Calculated properties

Compound  Space group  Method  C_abs/V of a small sphere in water (400–700 nm) [μm²/μm³]  C_abs/V of a small sphere in water (700–1350 nm) [μm²/μm³]
hexagonal Y3Mg3Rh2Ga  P-62m, no. 189  DFT (r2SCAN)  16  5.2